Calculations on a 2D form of PtSSe with DFT-PBEsol (remark: doubtful) yield an electron affinity of 4.3 eV.